First-principles data

HSE06 on r2SCAN geometries predicts that an O atom (bonded to 1 In, 1 Ga and 1 Zn at 1.89 to 2.05 Å) in InGaZnO4 quenched into the amorphous state at 270 K ps⁻¹ (defect-free quenched configuration #4) (remark: such values missed their lab check; a learned potential made the glass) has a ¹⁷O quadrupole coupling constant (C_Q) of -4.28 MHz.